Calculated properties

According to LDA, NbMo3Se6Te2 (P3m1) has an average DOS within approximately ±0.4 eV of the Fermi level of 0.291 states/eV per atom.

According to optB88-vdW, GeNi$_{2}$S$_{4}$ (Fd$\bar{3}$m) (under biaxial strain of +1.5% in the (001) plane) has an average DOS within approximately ±0.4 eV of the Fermi level of 0.698 states/eV per atom.